Compound	Space group	Case	Theory	Cell volume per atom [Å³ per atom]
Z-phase TaCrN	P4/nmm	-0.5% biaxial strain in the (100) plane	HISS	11
BaBeAsH	P3m1, No. 156	-	r2SCAN	19
KHS	P2$_{1}$/m, No. 11	-2.4% (001) biaxial strain	BEEF-vdW	24
Ca$_{2}$MgAl$_{3}$	R$\bar{3}$m, No. 166	-	AM05	22
Ta2WSiC4	P3m1	-	HSE06	13
MgZn4S4Te	R3m	-	PET-MAD-S 1.6+D3(BJ) (machine-learned potential)	22
Ca2CdSi	Fm-3m	-	vdW-DF-cx	24
TaRuFeZn	F$\bar{4}$3m, No. 216	-	r2SCAN	14
InGa2TeSe2	P3m1	+2.4% biaxial strain in the (0001) plane	r2SCAN+D3(BJ)	29
Ti2SSe3	Pm	-	rVV10	22
Lu2PdAg	P4/mmm	+0.5% uniaxial strain along [110]	r2SCAN	21
CsKPdCl$_{4}$	Pmmm, No. 47	+1.5% (001) biaxial strain	r2SCAN	34